## clean Co(0001), TiCl4 adsorbed, 0.84 nm² cell
r2SCAN+rVV10 results
molecular E_ads, negative for exothermic adsorption: -2.69 eV

## amorphous In-Ga-Zn oxide (In:Ga:Zn = 10:1:1), O atom (bonded to 3 In; 2.53 Å from the defect) at interstitial H (charge -1; as H on metal; nearest metals In at 1.9 Å, In at 2.2 Å, In at 2.5 Å, In at 3.4 Å and In at 3.6 Å)
LAK on r2SCAN geometries results
remark: such values missed their lab check; a learned potential made the glass; usually not the lowest form at this charge; includes a lasting rearrangement of the glass
¹⁷O NMR quadrupolar coupling parameter C_Q: 5.12 MHz

## cleavage of the CF3C(O)OCO–CF3 bond in gas-phase (CF3CO)2O, parent molecule: trifluoroacetic anhydride
r2SCAN-D4//ωB97X-D3(BJ) results
remark: not checked against measurements
bond cleavage energy at 0 K: 3.48 eV

## the reaction CH3NH2* → CH3NH* + H* on Al-terminated RuAl(100)
rev-vdW-DF2 results
remark: this method missed its lab check; the program warned about an electronic state
intrinsic activation energy of the surface step, from the adsorbed reactant: 0.99 eV

## interstitially incorporated Ta in amorphous TaN, relaxed from the largest voids, mean over sites
r2SCAN results
remark: a learned potential made the glass
net Bader charge on Ta in the relaxed resting position: 1.60 e
Bader volume of Ta at its equilibrium site: 13.2 Å3
magnetic moment of Ta at its equilibrium site: 0.0 μB
d_NN of Ta at its relaxed site: 2.05 angstrom

## gaseous AlCl3(CO), name: carbonyltrichloroaluminium
ωB97X-D3(BJ) results
net Hirshfeld charge on the Al atom: 0.42 e
q_Hirshfeld per Cl atom: -0.21 e
Hirshfeld charge of the carbonyl ligand: 0.22 e

## SiF3-OB(OH)2 + HF + H3O⁺ reaction in water (Si-O cleavage, borosilicate glass cluster model), 3 further explicit waters, etchant at 1 mol/L, its parts already together, an alternative to the lowest path found, associative path
ωB97M-V/SMD//B3LYP-D4 results
remark: this method missed its lab check
ΔG‡(25 °C, largest rise from reactants or any earlier minimum): 45.2 kJ/mol

## Ta(NH2)Cp(CO) adsorbed on N-terminated ε-TaN(10-11)
rev-vdW-DF2 results
shortest Ta–N bond length between adsorbate and surface: 2.09 angstrom
shortest Ta_ads–Ta_surf distance: 2.90 angstrom
shortest C–Ta bond length between adsorbate and surface: 2.23 angstrom
shortest O–Ta bond length between adsorbate and surface: 2.05 angstrom
shortest N–Ta bond length between adsorbate and surface: 2.16 angstrom
maximum Ta-C bond length within the adsorbate: 2.46 angstrom

## orthorhombic Rh2Si (space group Pnma, No. 62), Cl atom occupying a Si lattice site
RPBE + defect scattering theory results
remark: not checked against measurements
isotropic average of the dilute-limit defect resistivity per at.%: 45.1 μΩ cm per at.%

## gas-phase reaction CH3CH2CH2N(CH3)CH3 → HN(CH3)2 + CH3CHCH2
ωB97M-V//PBE0-D3(BJ) in PySCF results
remark: this method missed its lab check on main-group barriers
ΔH‡(298 K), single step: 281.4 kJ/mol

## WSi2 (space group I4/mmm), C11b structure, under a constant hydrostatic tension of 2 GPa, in tension along [100], other stresses relaxed, stress and strain counted from the hydrostatic state
r2SCAN results
remark: past the first instability in r2SCAN
smallest silicon–silicon separation at maximum stress between atoms that were neighbours at zero strain: 2.51 angstrom
longest Si–Si bond length at peak stress (bonds as defined in the unstrained crystal): 2.77 angstrom
minimum W–Si distance at maximum stress among atoms that are neighbors in the unstrained crystal: 2.6 angstrom
d_max(W–Si) at peak stress over pairs that are neighbors at zero strain: 2.73 angstrom

## wurtzite aluminium nitride (space group P63mc, No. 186), H-Sc pair (H_{i}–Sc_{Al}), charge -1, Cs symmetry
PBEsol at r2SCAN's lattice results
average distance between the defect H atom and 2 neighboring Al atoms: 1.793 angstrom

## gas-phase reaction Ga(iBu)3 → Ga(iBu)2 + iBu
a collision-limit estimate on PBE0-D3(BJ) results
remark: not checked against measurements
log10(k∞,max/s⁻¹) at 200 °C: -10.5
log10(k∞,max/s⁻¹) at 300 °C: -4.8
log10(k∞,max/s⁻¹) at 400 °C: -0.9

## cleavage of the Co(CO)4–SiCl3 bond in gas-phase Co(SiCl3)(CO)4
B2GP-PLYP-D3(BJ)//ωB97X-D3(BJ) results
remark: not checked against measurements; the double hybrid and the other functionals disagree; spin-contaminated
bond cleavage energy at 0 K: 4.38 eV

## H-terminated Si(111) (one H per surface Si atom), ordered monolayer of the alkyne C6H10 (Si-H* + R-C≡CH → Si-CH=CHR*, R = butyl), 3.91 molecules per nm², 2 per cell
rev-vdW-DF2 results
remark: not checked against measurements
reaction energy per molecule relative to the uncoated surface and gas-phase molecules (negative = favorable): -2.32 eV
SAM formation energy per area vs the unfunctionalized surface and gas-phase precursor (favorable when negative): -9.1 eV/nm²

## the gas-phase dissociative ionization e⁻ + InMe2(CH2Ph) → InMe(CH2Ph) + CH3⁺ + 2 e⁻
r2SCAN-D4//ωB97X-D3(BJ) results
remark: not checked against measurements
thermodynamic threshold energy at 0 K: 12.49 eV

## the 180° domain wall on (11-20) in wurtzite CdS, the armchair inversion boundary, at -3% biaxial strain across the polar axis
r2SCAN+rVV10 results
remark: this method missed its lab check
domain-wall expansion (wall-normal): 14 pm

## Al2O3 (amorphous, F coverage 7.2 nm⁻²), band of the Al-F stretch of F bonded to Al (the lower in wavenumber of 2 such; 2 modes per cell), 1.1 nm² cell
rev-vdW-DF2 results
remark: one small patch, and a learned potential made the glass
mean bond length ⟨r⟩ of the stretching bonds: 1.672 angstrom

## amorphous HfO2 layer deposited on amorphous In2O3, interface 2
HSE06 results
remark: one small model of the interface; this method missed its lab check
VBO, E_VBM(a-In2O3) − E_VBM(a-HfO2): 0.00 eV
conduction band offset, E_C(a-HfO2) − E_C(a-In2O3): 3.52 eV

## VCl4 adsorbed on hydroxylated α-cristobalite SiO2(101) with 4.9 single Si–OH groups per nm², coverage 0.61 per nm², intact
r2SCAN+rVV10 results
shortest bond from adsorbate V to surface O: 2.18 angstrom
min. d(H···Cl), H-bond with surface O-H as the donor: 2.38 angstrom
largest change in V-Cl bond length on adsorption: 0.065 angstrom

## scandium-doped wurtzite GaN, 50% of cation sites, column-ordered along the c direction, stress-free, Ga24Sc24N48 cell, single domain
r2SCAN results
remark: not checked against measurements
elastic stiffness constant C11: 266 GPa
elastic stiffness constant C12: 144 GPa
elastic stiffness constant C13: 127 GPa
elastic stiffness constant C33: 182 GPa
elastic stiffness constant C44: 79 GPa

## InGaZnO4 (space group P2/m), N on O's site, with its cations ordered, on the O site with 2 Ga + 2 Zn neighbours at a mean 1.99 Å, net spin 1 μB at charge +2 and 2 μB at charge +1, in a metastable form at charge +1
HSE06 results
remark: one charge is never the lowest (negative U); one charge would lose its carrier to a band
offset ΔQ of the potential energy curve minima for charge states +2 and +1: 3.65 amu^½ Å
largest atomic displacement between the +2 and +1 charge states: 0.19 angstrom

## amorphous indium-zinc oxide (1:1 In:Zn), metal atom (of those within 4 Å) whose 1s level changes most at interstitial H (charge +1)
LAK on r2SCAN geometries results
remark: such values missed their lab check; a learned potential made the glass; some sites aren't minima in HSE06; some sites include a lasting rearrangement of the glass
mean absolute ⁶⁷Zn quadrupolar coupling constant C_Q over 7 sites where that atom is Zn: 29.0 MHz
min abs(C_Q) of ⁶⁷Zn over 7 sites where the atom is Zn: 14.2 MHz
highest absolute value of C_Q(⁶⁷Zn) across 7 Zn-occupied sites: 52.7 MHz
1σ spread in the magnitude of C_Q(⁶⁷Zn) across 7 Zn sites: 13.1 MHz

## SnO2 (P42/mnm) with a substitutional fluorine concentration of 1.7×10²¹ cm⁻³ (3.12% of the oxygen positions), periodic array of neutral dopants, at the undoped r2SCAN lattice, no spin-orbit coupling
TASK on r2SCAN geometries results
remark: not checked against measurements
Fermi level position above the conduction band edge of the undoped host in the rigid-band approximation (RBA) at the same electron count: 1.494 eV
density of states at the Fermi energy for a rigid-band model of the pristine host with equal electron density: 2.3e+21 per eV per cm³

## thermal ALD of Ni2Si on Ni-terminated δ-Ni2Si(100) (axes b < a < c) from Ni(CH2CHCH2)Cp, then Si2Cl6, then H2, doses: 10 Pa for 2 s then 100 Pa for 10 s then 100 Pa for 10 s, with 5 s purges
a mean-field microkinetic model on optB88-vdW//rev-vdW-DF2 (worse than guessing on published processes) results
remark: this model missed its lab check; growth from the precursor alone may be false; the precursor already loosens a ligand as it lands; the model has no sink for the precursor's carbon, so any that stays limits growth; no sign that the precursor is stable; a dose's limit may be the assumed depth at some temperatures
upper bound of the ALD temperature window, 50–400 °C scan: 400 °C

## Ti_6 cluster on the clean TiN(100) surface, unreacted with the surface
r2SCAN+rVV10 results
remark: this method missed its lab check; a larger cell may hold a lower, longer shape; its magnetic state differs between methods
energy of the heaped or upright form less the flat-lying form: 0.96 eV

## pristine (0001) facet of h-La2O3, reaction La(HCOO)2* + HCOOH(g) → La(HCOO)3* + H* (on O) at a top La atom (originally bonded to 6 O), 1.20 nm² cell
ωB97M-V//r2SCAN+rVV10 results
remark: not checked against measurements
ΔE_rxn for the ligand-uptake step: -2.21 eV

## Rh(CH3CH(CH2)CH3)(CO)2(ads) on RhAl(110) (Al/Rh termination)
optB88-vdW//rev-vdW-DF2 results
remark: the same calculation in rev-vdW-DF2 missed its lab check
E_form using solid Rh and CH4, H2O and H2 gases as references: 4.52 eV

## polar orthorhombic (Pca21) HfO2 with Ti on 6.25% of the cation sites, (001) film at -2% biaxial strain, one quasi-random Hf30Ti2O64 cell, single domain, axis 1 the long one and 3 along the polarization as counted from fluorite
r2SCAN+rVV10 results
remark: not checked against measurements
d33,f (clamped film, out-of-plane): -1.75 pm/V

## cubic boron monoarsenide (space group F-43m, No. 216), Si on As's site at the coherent twin boundary on (111), a rotation twin, charge -1, relative to its site in the bulk on the polar fault's lower-energy side
PBEsol on rescaled r2SCAN geometries (VASP) results
remark: not checked against measurements; uncertain by about 0.005 eV from the potential step across the fault
E_site at d = 1.1 Å from the fault center (cation-face side, hexagonal layer): 0.007 eV
site energy E_site in cubic (ABC) stacking at a distance of 1.7 Å from the central plane of the fault in the anion-face direction: 0.023 eV
segregation energy in a cubic-stacked layer 3.8 Å from the fault centre towards the cation face: -0.008 eV

## splitting of chemisorbed SiICH3 into adsorbed SiCH3 and an iodine adatom on Si-terminated Mo3Si(110)
harmonic transition-state theory on optB88-vdW//rev-vdW-DF2 results
remark: the same calculation in rev-vdW-DF2 missed its lab check on barriers
log10(k_1/s⁻¹), forward step, T = 200 °C: 12.0
log10(k_1/s⁻¹), forward step, T = 300 °C: 12.2
log10(k_1/s⁻¹), forward step, T = 400 °C: 12.3
log10(k_rev/s⁻¹) at 300 °C, per site at unit coverages: 10.6

## initially bare GaAs(110), after adsorbing 2.2 HF per nm², 1.35 nm² cell
r2SCAN+rVV10 results
Q_Bader (mean) of added F bound to 1 Ga: -0.75 e
mean bonded F-Ga interatomic distance, added F attached to 1 Ga: 1.777 angstrom